With r2SCAN, we obtain for orthorhombic RbAg₂Pb₂F₇ (Immm) a minimum Pb–F interatomic distance of 2.28 Å, a minimum Ag–F interatomic distance of 2.29 Å and a minimum Rb–F interatomic distance of 2.94 Å.

Calculations on orthorhombic Ca₂AgZn₅ (Cmcm) with r2SCAN yield a Drude plasma frequency of 4.47 eV, an rms band velocity at the Fermi level of 5.93 ×10⁵ m/s, a λ × ρ0 of 15.8 ×10⁻¹⁶ Ω m², a lowest Drude plasma frequency of 3.61 eV, an ωp,max of 4.92 eV and a ρλ product along the best axis of 13.5 ×10⁻¹⁶ Ω m².